Simulation summary

orthorhombic Pca2₁ HfO$_2$, (001) layer biaxially strained by +2% by LDA (remark: not checked against measurements) -> mean static permittivity (at fixed strain) 23.2, static permittivity normal to the film (at fixed strain) 22.4, mean optical permittivity 5.16, static permittivity along the long axis a (at fixed strain) 20.5, static permittivity along b (at fixed strain) 26.6, static permittivity along the polar axis c (at fixed strain) 22.4
rock salt Al0.75Sc0.25N with Hf on 8.33% of the cation sites and C on 8.33% of the anion sites, stress-free, one quasi-random Al32Sc12Hf4C4N44 cell by r2SCAN+rVV10 (remark: this method missed its lab check) -> energy relative to the wurtzite phase 138.2 meV per formula unit
CH$_3$CH(CH$_3$)NCCH$_3$_ads → CH$_3$C(CH$_3$)NCCH$_3$_ads + H_ads on aluminum-terminated theta-phase CuAl$_2$(001) by rev-vdW-DF2 (remark: not checked against measurements) -> reaction energy (each species adsorbed separately) 0.41 eV
solid Ru(cod)(C6H4F2) (C6H4F2 has SMILES Fc1ccc(F)cc1), molecular crystal, space group P212121, 4 formula units per primitive cell by rev-vdW-DF2 -> mean Ru-C bond length 2.208 Å, shortest intermolecular C-H contact 2.59 Å, shortest intermolecular F-H contact 2.34 Å, shortest intermolecular H-H contact 2.10 Å
fluorinated anatase TiO$_2$(101) at an F density of 10.3 per nm², reaction Ti* + 4 F* + 3 Al(CH3)3(g) → Ti vacancy + TiF(CH3)3(g) + 3 AlF(CH3)2(g) at a top Ti atom (originally bonded to 4 O and 2 F), lateral cell area of 1.16 nm² by HSE06-D3(BJ)//r2SCAN+rVV10 (remark: r2SCAN+rVV10 missed its lab check on which materials etch) -> overall reaction energy per atom removed 3.92 eV
low-density amorphous InGaZnO$_4$ (5.53 g/cm³), Zn atom (bonded to 4 O; 3.63 Å from the defect) at an O vacancy (charge 0; the missing O was bonded to 3 In and 1 Ga; nearest metals In at 2.2 Å, Ga at 2.2 Å, In at 2.4 Å, In at 2.8 Å and In at 3.0 Å) by r2SCAN (remark: not checked against measurements; a learned potential made the glass; with the core hole its sign may differ) -> initial-state Zn 1s binding-energy shift (relative to its element's mean in the defect-free film) 0.27 eV, initial-state Zn 1s binding-energy shift (relative to the same atom without the defect) 0.34 eV
the reaction ring-C6* → chain-C6* on Rh(211), chain-C6: a chain of bare carbon atoms, ring-C6: a ring of bare carbon atoms by optB88-vdW//rev-vdW-DF2 (remark: not checked against measurements) -> reaction energy (each species adsorbed separately) -1.28 eV
monolayer of MoSe2, recoil ejection of Se from the surface, kick along the outward normal to the Se atom, which has 3 Se-Mo bonds to the surface and is outermost, 1.51 nm² cell at 0 K by r2SCAN (remark: not checked against measurements) -> frozen-atom removal energy (to take neutral Se far away with every atom frozen) 5.65 eV
product complex of the gas-phase protolysis Mo(CH2CHCH2)Cp(CO)2 + CH3OH → Mo(CH2CHCH2)(CH3O)(CO)2 + CpH, S = 0 by PBE0-D3(BJ)//ωB97X-D3(BJ) (remark: not checked against measurements) -> enthalpy at 298 K relative to the separated reactants 128.8 kJ/mol
Ga$_2$O$_3$ (amorphous), Ga atom (bonded to 4 O; 2.87 Å from the defect) at interstitial H (charge -1; as H on metal; nearest metals Ga at 1.6 Å, Ga at 2.4 Å, Ga at 2.6 Å, Ga at 2.9 Å and Ga at 2.9 Å) by r2SCAN (remark: not checked against measurements; a learned potential made the glass; the structure isn't a minimum in HSE06; usually not the lowest form at this charge; without the cell's charged background, about 0.2 eV higher per unit of positive charge; with the core hole its sign may differ) -> initial-state Ga 1s binding-energy shift (relative to its element's mean in the defect-free film) 0.09 eV, initial-state Ga 1s binding-energy shift (relative to the same atom without the defect) 0.10 eV
gaseous GeMe3(O2CH)⁻, doublet, in loosely held pieces, anion of: (formato)trimethylgermane by ωB97X-D3(BJ) (remark: the ion is at best metastable) -> zero-point energy 3.560 eV
bare Cu(111), reaction Hf(NMe2)4 → Hf(NMe2)3* + NMe2* (Hf(NMe2)4 = tetrakis(dimethylamido)hafnium) at a full inhibitor layer of pivalic acid (bound by tBuCOOH → C5H9O2* + ½ H2; 3.4 per nm²), 1.48 nm² cell, gas at 10 Pa by transition-state theory on r2SCAN+rVV10 (remark: not checked against measurements; a higher saddle may lie on the way; an unconfirmed saddle; the inhibitors move aside, over an unknown barrier; the product can fall back, so it assumes a further step that takes 1 s; with estimated vibrations) -> log10 of the net rate per site in s⁻¹, ignoring competing reactions (150 °C) -37.3, log10 of the net rate per site in s⁻¹, ignoring competing reactions (250 °C) -33.7, log10 of the net rate per site in s⁻¹, ignoring competing reactions (350 °C) -31.3
In-Ga-Zn oxide (amorphous, 3:2:1 metal atomic ratio), In atom (bonded to 6 O; 2.67 Å from the defect) at interstitial H (charge -1; as a hydroxyl; nearest metals Zn at 2.5 Å, Ga at 2.5 Å, In at 2.7 Å, In at 2.8 Å and Ga at 3.0 Å) by r2SCAN (remark: such values missed their lab check, which had only other elements; a learned potential made the glass; metals trap two of the electrons, and in HSE06 such forms are almost never as stable as charge +1) -> quadrupole coupling C_Q of ¹¹⁵In 132 MHz, field-gradient asymmetry η 0.73
rhombohedral YOF in R-3m, interstitial Zn, with the pure elements as reservoirs by r2SCAN with HSE06 band edges (remark: a lower state may be missing; not checked against measurements) -> formation energy with Fermi level in mid gap 2.98 eV, most stable charge with Fermi level in mid gap 2 e
antiparallel bilayer ZrSe$_2$ sliding from AbC AcB to AbC BaC stacking, compressed along the stacking direction at 4 GPa, stacking written bottom first, anions in caps by optB86b-vdW (remark: not checked against measurements; sensitive to the choice of valence shells) -> sliding barrier 36.45 meV per unit cell, sliding barrier per area 2.972 meV/Å², peak interlayer shear stress 684 MPa
amorphous In-Ga-Zn oxide (In:Ga:Zn = 1:3:2), Zn atom (bonded to 4 O; to 5 O without the defect; 2.53 Å from the defect) at an O vacancy (charge 0; the missing O was bonded to 2 In, 1 Ga and 1 Zn; nearest metals In at 1.8 Å, In at 1.9 Å, Ga at 2.2 Å, Zn at 2.5 Å and Ga at 3.6 Å) by HSE06 on r2SCAN geometries (remark: such values missed their lab check; a learned potential made the glass) -> quadrupole coupling C_Q of ⁶⁷Zn 18.1 MHz